[optB88-vdW] ordered MoSe₀.₅Te₁.₅ (P3m1), As_Te defect (site 1 of 3), 1 out of 12 (remark: doubtful: it includes the strain energy of another functional's geometry): substitutional energy = 0.6 eV